ZrScMg in P4/nmm by HSE06 -> calculated band gap 0.00 eV